DFT results

Crystal, Symmetry, Method, Remark, Formation energy [eV per atom]
W3ZrSi5, Cm, LDA, -, -0.30
InB3P2Sb2, R3m, PBE, -, 0.22
TiCrN2, "P4/mmm, no. 123", PBEsol, -, -1.26
CSiO4, "C2, no. 5", MACE-MPA-0+D3(BJ) (machine-learned potential), -, -1.97
ordered InP0.5As0.5, "P-4m2, no. 115", r²SCAN+D3(BJ), doubtful: it includes the strain energy of another functional's geometry, -0.36
PbSrHf2O6, "Amm2, no. 38", PBEsol, doubtful: it includes the strain energy of another functional's geometry, -2.96
Fe2Co3Ni3, "Pmmm, no. 47", PBE, doubtful: it includes the strain energy of another functional's geometry, -0.04
ordered Hf0.25Zr0.5Ti0.25O2, "Amm2, no. 38", vdW-DF, -, -3.52